We ran scalar-relativistic LDA on an isolated Co⁰–Xe⁰ atom pair (zero of energy at infinitely separated atoms, lowest electronic state obtained) (remark: not checked against measurements) and found that its pair potential V(r) at r = 1.3 Å is 39.57 eV, its pair potential V(r) at r = 1.4 Å is 25.23 eV, its pair potential V(r) at r = 1.5 Å is 15.81 eV, its pair potential V(r) at r = 1.6 Å is 9.604 eV, its pair potential V(r) at r = 1.8 Å is 3.072 eV and its pair potential V(r) at r = 2 Å is 0.615 eV.
We ran r2SCAN+rVV10 on 3.12 cat.% Sn-doped tetragonal ZrO$_2$ (P42/nmc) with 3.12% uncompensated O vacancies per O site (fully relaxed, single Zr$_{31}$SnO$_{62}$ SQS) and found that its crystallographic density is 6.077 g/cm^3 and its effective frequency of the polar phonons is 217 1/cm.
We ran harmonic transition-state theory on RPBE//rev-vdW-DF2 on the surface reaction SiF$_3$CH$_3$_ads → SiF$_2$CH$_3$_ads + F_ads on single-crystal Mo(110) (remark: DFT didn't follow the whole path) and found that its log10 of the site-normalized backward rate constant in s⁻¹ at unit coverages, 300 °C is 3.1 and its log10 of the reaction probability per incident gas molecule at 300 °C is -12.5.
When gaseous SiFBr3⁻ (doublet, anion of: tribromofluorosilane) is calculated with ωB97X-D3(BJ), the Hirshfeld charge q(Si) is 0.17 e, the Hirshfeld charge q(F) is -0.24 e, the least positive bromine partial atomic charge (Hirshfeld) is -0.35 e, the most positive Hirshfeld charge on a single Br atom is -0.24 e, the Hirshfeld N$_α$ − N$_β$ for the Si atom is 0.46 and the Hirshfeld N$_α$ − N$_β$ for the F atom is 0.01.
We ran DFT-r2SCAN on an O atom (bonded to 1 In, 2 Ga and 1 Zn; 3.13 Å from the defect) at interstitial H (charge -1; as a hydroxyl; nearest metals Zn at 2.3 Å, Zn at 2.6 Å, In at 2.9 Å, In at 3.0 Å and In at 3.3 Å) in amorphous InGaZnO$_4$ with a low mass density of 5.24 g cm⁻³ (remark: such values missed their lab check; a learned potential made the glass; metals trap two of the electrons, and in HSE06 such forms are almost never as stable as charge +1) and found that its C_Q(¹⁷O) is 1.23 MHz and its asymmetry parameter of the nuclear quadrupole interaction is 0.89.
When the gas-phase reaction SiF3(NHEt) → SiF3(NH2) + C2H4 is calculated with PBE0-D3(BJ) (remark: not checked against measurements), the reaction enthalpy change, ΔH$_{rxn}$ (298 K) is 80.6 kJ mol⁻¹ and the entropy change of the reaction at 298 K and 1 bar is 156 J/(mol K).
When randomly placed Si vacancies in Ru$_2$Si (#62) (defect-to-lattice-site ratio 6.2:100, corresponding to 19% of the silicon positions) is calculated with LDA on PBEsol geometries (remark: many defects may have changed form on relaxing; a cell changed shape, which a film might not allow; not fully relaxed), the Fermi-level DOS per atom is 0.89 states/(eV atom).
When Mo(NH)Br$_2$* → Mo(HBr)NBr* on the Mo/N-terminated β-Mo$_2$N(001) surface is calculated with harmonic transition-state theory on rev-vdW-DF2 (remark: this method missed its lab check on barriers), the log10 k$_f$(200 °C) in s⁻¹ is -10.5, the log10 k$_f$(300 °C) in s⁻¹ is -6.1, the log10 k$_f$(400 °C) in s⁻¹ is -3.1 and the log10 k$_r$ (s⁻¹) for the reverse reaction at 300 °C is 7.2.